Simulation summary

Within DFT-r2SCAN, interstitial H near the interface of monoclinic ZrO2(001) on amorphous SiO2 (6.8 Å into the amorphous SiO2 from interface 2, bonded to 1 O at charge +1, bonded to 1 Si at charge -1) (remark: one site in one model; a metastable level in HSE06; its depth differs with its charge; the same calculation in HSE06 missed its lab check) is found to have a thermodynamic transition level ε(+1/0) referenced to the valence band maximum of monoclinic ZrO$_2$ of 4.08 eV.